First-principles data

According to TASK on r²SCAN geometries, MgZnO2 (Pmc21) with W on 6.25% of the Mg sites (1.3×10²¹ cm⁻³) (ordered alloy, periodic array of neutral dopants, at the undoped r2SCAN lattice, site symmetry m, no spin-orbit coupling) (remark: not checked against measurements; another form is close in energy, and other methods may prefer it) has a centroid of the lowest minority-spin W d-derived conduction-band level above the VBM of 5.43 eV, an E$_{d}$,min − E$_{V}$ for the lowest minority-spin W d level in the conduction band of 5.26 eV, an E$_{top}$(lowest minority-spin W d, CB) − E$_{VBM}$ of 5.57 eV, a lowest minority-spin CB W d level occupation of 0.0 % and a percentage of the lowest minority-spin W d level in the conduction band residing on W of 59 %.
According to PBEsol on HSE06 geometries, Ga on P's site in zinc-blende GaP (F-43m) (charge 0, spin 1, about C3v symmetry, nucleus: Ga with 1 Ga at 2.35 Å and 3 P at 2.36 to 2.37 Å, 2.35 Å from the atom with the most spin) (remark: the ground state is unsure) has an atomic spin population (Voronoi partitioning) of 0.008 electrons.
At the r2SCAN level, B on Ga's site next to Mn on Ga's site in wurtzite GaN (P63mc) (charge +1, C1 symmetry, local vibrational mode: the 7th highest of 10, mostly of atoms other than the defect's B, in a phonon gap) shows a normalized kinetic energy distribution (KED) weight of the N atom contributing most to the mode out of 3 nearby of 0.31, a fractional contribution to the mode's kinetic energy from the larger contributor of 2 nitrogen atoms 1.67 Å from the defect's boron of 0.08, a fractional contribution to the mode's kinetic energy from the larger contributor of 2 nitrogen atoms 1.65 Å from the defect's boron of 0.08, a proportion of the vibrational mode's kinetic energy carried by an N neighbour 1.65 Å away from the B of the defect (lesser share of 2 such neighbours) of 0.07, a fractional contribution of a nearby nitrogen atom to the kinetic energy of the mode (2nd highest of 3 such contributions) of 0.06 and a proportion of the vibrational mode's kinetic energy carried by an N neighbour 1.67 Å away from the B of the defect (lesser share of 2 such neighbours) of 0.05.
According to r²SCAN+rVV10, a lone Co adatom on the Cu-alloyed Mo(110) surface, with Cu in 25% of top-layer sites (remark: not checked against measurements; functionals disagree on its spin; the added element's arrangement is assumed) has a lowest hopping diffusion barrier of 0.555 eV.
According to RPBE on r²SCAN geometries, the $\mathrm{Pt_{Nb}}$ defect in Nb$_{4}$N$_{3}$ (No. 139) (lowest-energy inequivalent site) (remark: not checked against measurements) has a heat of solution of platinum (references: bulk Pt and bulk Nb) of 2.71 eV.
According to HSE06, the $\mathrm{Fe_{Hf}}$ defect in HfZrO$_{4}$ (HZO) (No. 7) (polar orthorhombic phase, Hf and Zr in alternate (001) planes, charge +1, spin 5/2, about C1 symmetry, nucleus: Fe with 6 O at 1.86 to 2.16 Å, part of the defect and with the most spin) (remark: transition-metal guests' couplings missed their lab check; a lower, rearranged state exists; the orbital term is left out, and may be large) has a ⁵⁷Fe hyperfine principal value of smallest magnitude of -7.10 MHz, a ⁵⁷Fe principal HFCC (middle of the three by magnitude) of -13.9 MHz, a largest-magnitude principal component of A(⁵⁷Fe) of -14.7 MHz and a core contribution to A$_{iso}$(⁵⁷Fe) of -25.4 MHz.
According to HISS, In on Hf's site near the interface of amorphous HfO2 on amorphous In3GaZn2O8 (2.1 Å into the amorphous HfO2 from interface 2, at a site bonded to 7 O) (remark: one site in one model; involves a charge at which the stack's own anions bond to each other; the same calculation in HSE06 missed its lab check) has a trap energy E$_{T}$ − E$_{V}$ for the +1/-1 transition, with respect to the a-In$_{3}$GaZn$_{2}$O$_{8}$ valence band of 1.67 eV.
According to r2SCAN, the H-O interstitial pair in Rh (rhodium) (No. 225) (108-site cell, pair separation 4.12 Å, no common host neighbours, H with 6 and O with 4 Rh neighbours) has a relaxation volume change ΔV$_{rel}$ on pairing of -0.1 Å3, a maximum displacement d$_{max}$ of the host atoms of 0.27 Å, a partial charge on hydrogen from Bader analysis of -0.08 e, a shortest hydrogen-rhodium distance of 1.92 Å, a partial charge on oxygen from Bader analysis of -0.85 e and a shortest oxygen-rhodium distance of 1.91 Å.
At the HSE06//r²SCAN+rVV10 level, initially adsorbate-free anatase TiO$_{2}$(001) with 3.1 × 10¹⁴ O atoms/cm² replaced, 2 Cl for each O (A = 1.28 nm² per surface cell) (remark: a rebuilt layer, which a real surface needn't reach; the starting surface has a lower form) shows a modification-induced vacuum level shift, measured against the potential deep inside the slab of 1.34 eV.
According to TASK on r²SCAN geometries, β-Ga$_{2}$O$_{3}$ (C2/m) containing As_Ga defects at 6.3×10²⁰ cm⁻³ (1.67% of all Ga sites) (r2SCAN cell dimensions of the dopant-free crystal, periodic neutral dopants on 6-coordinate sites with O ligands, local point group m, spin-orbit effects excluded) (remark: not checked against measurements; another form is close in energy, and other methods may prefer it) has a ratio of doped to pristine conduction band velocity where E$_{F}$ would lie with one electron per dopant, corrected for the array's zone folding of 0.96, a fraction of spectral weight remaining in the unfolded conduction band at the one-electron-per-dopant filling level of 94 %, a contribution of arsenic orbitals to the conduction band at the hypothetical Fermi surface for one electron per dopant of 0.8 % and a percentage contribution of the replaced atom to the undoped conduction band, at the level it would fill to if each dopant gave one electron of 0.9 %.
According to PBEsol on HSE06 geometries, Ca on Al's site next to Zr on Al's site in wurtzite AlN (P63mc) (charge +1, spin 1/2, about C1 symmetry, nucleus: N with 3 Al at 1.90 to 1.94 Å and 1 Ca at 2.19 Å, with the most spin) has a ¹⁴N Fermi contact hyperfine constant of 16.0 MHz, an axial part b of the ¹⁴N hyperfine interaction (A∥ = a$_{iso}$ + 2b) of 25.5 MHz, a ¹⁴N quadrupole coupling constant e²qQ/h of 3.16 MHz and an atomic spin population (Voronoi partitioning) of 0.539 electrons.
At the LDA on r²SCAN+rVV10 geometries level, a freestanding (001)-oriented monoclinic Hf$_{0.5}$Zr$_{0.5}$O$_{2}$ (P21/c) thin film with a thickness of 6 cation layers (Hf and Zr planes in alternation, 2×1 cell, bare slab, 2 Gd substituted for Hf and 1 O vacancy per 53 Å² cell, dopants in the surface cation layer of the pre-doping lower-vacuum-level face) (remark: the same calculation in r2SCAN+rVV10 missed its lab check) shows a segregation energy E$_{seg}$ relative to the centre of the film (negative if favourable) of -0.953 eV per Gd.
According to r²SCAN+rVV10, one Kr atom in non-crystalline Ta$_{2}$O$_{5}$ (at rest in the lowest-energy site of one cell, centered 2.58 Å from the nearest atom of the pristine glass, shortest contact Kr–O 2.81 Å) (remark: a learned potential made the glass) has a highest harmonic vibrational wavenumber of the guest in the rigid glass of 150 1/cm, a 2nd largest harmonic wavenumber of the guest species with the host immobilized of 100 1/cm and a 3rd highest harmonic frequency of the guest (host atoms fixed) of 80 1/cm.
At the r²SCAN on r²SCAN+rVV10 geometries level, an isolated slab with 5 metal-atom layers built from bulk P42/nmc HfO$_{2}$ in the (101) orientation (orientation given for a 3.6 × 3.6 × 5.2 Å bulk cell, each surface with 2 NH in place of 2 O per 45 Å²) (remark: not checked against measurements; the bare film is only metastable; it may have no barrier to the lower form; only metastable) shows a reaction energy relative to the bare film per O replaced by NH, with NH$_{3}$ consumed and H$_{2}$O released (negative if favorable) of 0.989 eV.
According to DD-PBE0, an O vacancy capturing one H in amorphous Ga-Zn-O (Ga:Zn = 5:1) (Fermi level at the conduction-band minimum, relative to ½O$_{2}$ and ½H$_{2}$) (remark: a learned potential made the glass; not checked against measurements; at some sites another trap is over 1 eV lower) has a standard deviation of the formation energy over sites, charge state -1 of 0.43 eV.
According to r2SCAN, an O atom (bonded to 4 In; 2.56 Å from the defect) at an O vacancy holding one H (charge -1; as H on metal; the missing O was bonded to 4 In; nearest metals In at 2.0 Å, In at 2.0 Å, In at 2.5 Å, In at 2.5 Å and Zn at 3.4 Å) in In-Ga-Zn oxide (amorphous, 10:1:1 metal atomic ratio) (remark: not checked against measurements; a learned potential made the glass; it may ionize in a larger cell; metals trap two of the electrons, and in HSE06 such forms are almost never as stable as charge +1; without the cell's charged background, about 0.2 eV higher per unit of positive charge; with the core hole its sign may differ) has an O 1s BE shift (initial state only) vs. mean O BE of the defect-free film of 0.26 eV and a defect-induced initial-state shift in the O 1s binding energy of the same atom of 0.09 eV.
At the RPBE level, W diffusion in bulk hcp Ru (remark: the same calculation in r2SCAN missed its lab check) shows an activation enthalpy of diffusion, including any defect formation enthalpy of 4.90 eV.
At the PBEsol ΔSCF on HSE06 geometries level, an O atom (bonded to 3 Al at 1.80 to 1.88 Å; 2.7 Å from the defect's centre; 1.4 Å into the amorphous Al2O3 from the interface) at an O vacancy with added 2 F (charge 0; 0.9 Å into the amorphous Al2O3 from the interface) in a stack of Al$_{2}$O$_{3}$ (amorphous) on Ga$_{2}$O$_{3}$($\bar{2}$01) (β phase) (remark: atoms' shifts narrowly missed their lab check; one small model of the interface; the glass has partly ordered; includes this model's interface dipole) shows an O 1s core-level shift relative to the mean line in defect-free β-Ga$_{2}$O$_{3}$ of -0.22 eV, an initial-state part of the O 1s shift (relative to the mean line inside the β-Ga2O3 without the defect) of -1.15 eV and a final-state (screening) part of the O 1s shift (relative to the mean line inside the β-Ga2O3 without the defect) of 0.93 eV.
According to HSE06, Rh on Nb's site in B-Nb2O5 (C2/c) (remark: less sure for a partly filled d or f shell; the host's gap is unsure) has a (+1/0) level relative to the valence band maximum of 1.10 eV and a (+1/0) level's depth below the conduction band minimum of 2.99 eV.
At the rev-vdW-DF2 level, outward H diffusion at RuAl(110) (Al/Ru termination) (8 H adatoms per cell (10.5 per nm²), the least tightly bound one going from its lowest-energy absorbed state 2.15–4.3 Å deep to the lowest-energy one up to 2.15 Å deep, the rest staying on the surface) (remark: not checked against measurements) shows an overall activation barrier E$_{a}$ (not ZPE-corrected) of 0.20 eV, a shift in activation energy due to zero-point vibrations of -0.06 eV and an attempt frequency at 300 °C of 1.1e+13 s⁻¹.
According to ωB97M-V/C-PCM//B3LYP-D4 with no outer waters, [CuI(H$_{2}$O)$_{4}$]⁺(aq) + I⁻(aq) ⇌ [CuI$_{2}$(H$_{2}$O)$_{3}$](aq) + H$_{2}$O (remark: the same calculation in ωB97M-V/SMD missed its lab check) has a lg K for complex formation at 25 °C of 4.9.
According to r²SCAN on HSE06 geometries, Cl on O's site next to N on O's site in monoclinic ZrO2 (P21/c) (charge +1, spin 1/2, on the O site with 3 Zr at a mean 2.09 Å and the O site with 3 Zr at a mean 2.09 Å, about C1 symmetry, nucleus: Zr with 6 O at 2.06 to 2.30 Å and 1 N at 2.16 Å, 2.16 Å from the atom with the most spin) (remark: this charge is never the stable one; the isotropic part is numerically unsure by about 3 MHz; the isotropic part lacks core polarization; in a test radical the isotropic part was over 25% off the all-electron value) has a ⁹¹Zr Fermi contact term A$_{iso}$ of 13.0 MHz.
At the RPBE on r²SCAN geometries level, lithium diffusion via vacancies in OsAl (No. 221) (substitutional on the Os site, paired with an Os vacancy, chemical potentials limited by the elemental phases or spontaneous vacancy formation, competing compounds neglected) (remark: the same calculation in r2SCAN missed its lab check; an upper bound; diffusion in real samples may be far faster) shows an Os-rich activation energy for diffusion via equilibrium vacancies of 3.76 eV and an Al-rich activation energy for diffusion via equilibrium vacancies of 3.04 eV.
According to r²SCAN on r²SCAN+rVV10 geometries, bulk body-centred tetragonal (P42/mnm) ZnO (remark: not checked against measurements) has a total energy with respect to the bulk wurtzite structure (space group P63mc) of 65.5 meV per cation.
According to PBE0-D3(BJ)/SMD//B3LYP-D4, the hydrolysis of the Si–O bond of Si(CH$_{3}$)F$_{2}$-OSiH$_{3}$ (a low-k organosilicate cluster model) in aqueous solution (+3 explicit H2O, pure H2O, associative) (remark: this method missed its lab check) has a Gibbs free energy barrier at 25 °C (largest rise from the reactants or any preceding minimum) of 70.2 kJ mol⁻¹ and a common logarithm of the transition-state theory (TST) rate per bond per second in pure water at 25 °C of 0.5.
At the DD-RSH-CAM level, Re on Zn's site in zinc-blende ZnS (F-43m) shows a nearest-neighbour Re–S distance, charge state +3 of 2.21 Å, a Re off-site displacement, q = +3 of 0.04 Å, a nearest-neighbour Re–S distance, charge state +2 of 2.25 Å, a Re off-site displacement, q = +2 of 0.04 Å, a nearest-neighbour Re–S distance, charge state +1 of 2.28 Å and a Re off-site displacement, q = +1 of 0.02 Å.
At the r²SCAN+rVV10//rev-vdW-DF2 level, the reaction Al(C2H5)(MeCp)* → Al(C2H5)* + (MeCp)* on Al-terminated D023-ZrAl3(110) (remark: this method puts whole depositions too far uphill) shows a ΔE$_{rxn}$ (species adsorbed separately) of -0.32 eV.
At the PBEsol level, InN (P63mc) (wurtzite structure, in tension along [2-1-10], other stresses relaxed) (remark: not checked against measurements) shows an engineering tensile strain at peak stress of 18.9 %.
According to HSE06 on r²SCAN geometries, the 48 In atoms in In-Ga-Zn oxide (amorphous, 4:1:1 metal atomic ratio) (pristine, quenched model 6) (remark: such values missed their lab check, which had only other elements; a learned potential made the glass) has a site-averaged absolute value of C_Q for ¹¹⁵In (all In sites) of 225 MHz, an average magnitude of C_Q(¹¹⁵In) for the 18 In atoms bonded to 5 O of 268 MHz and an average magnitude of C_Q(¹¹⁵In) for the 27 In atoms bonded to 6 O of 193 MHz.
According to PBEsol ΔSCF on r²SCAN+rVV10 geometries, a C atom (in C2H5; bonded to 2 H and C, and to 3 Ta of the surface) of reacted ZnEt2 (split into C2H5Zn (on Ta) and C2H5 (on Ta)) on pristine tantalum (110) substrate (0.81 nm⁻² coverage) (remark: not checked against measurements; other products may be lower) has a core-level C 1s binding-energy shift (relative to C bonded to 2 H, C and Zn in gaseous ZnEt2, after adding the adsorbate-free surface's work function) of -0.07 eV.
According to rev-vdW-DF2, substitutional Nb at a top-layer Si site of the Si-terminated Mo$_{3}$Si(110) surface has a Δz of Nb from the topmost clean-surface atoms (positive outward) of 0.27 Å, a shift of Nb from its lattice site of 0.28 Å, a shortest d(Nb–Mo) of 2.64 Å, a QTAIM charge of Nb of 0.32 e and a largest shift in a host atom's position of 0.08 Å.
At the r²SCAN + T-matrix and Boltzmann transport level, the $\mathrm{Cr_{C}}$ defect in C (carbon) (No. 227) (defect charge -1, spin moment 1 μ$_{B}$, 1×10²⁰ defects per cm³, phonon-electron scattering not included) (remark: this method missed its lab check on dopants that give free carriers; leaves out scattering by the defect's spin or reorientation; rough, as its electronic state depends on the k-points) shows an average phonon-defect scattering rate at 4 THz due to force-constant changes only of 0.35 ns⁻¹, an average phonon-defect scattering rate at 6 THz due to force-constant changes only of 1.9 ns⁻¹, an average phonon-defect scattering rate at 8 THz due to force-constant changes only of 7.1 ns⁻¹, an average phonon-defect scattering rate at 12 THz due to force-constant changes only of 160 ns⁻¹, an average phonon-defect scattering rate at 16 THz due to force-constant changes only of 180 ns⁻¹ and an average phonon-defect scattering rate at 24 THz due to force-constant changes only of 100 ns⁻¹.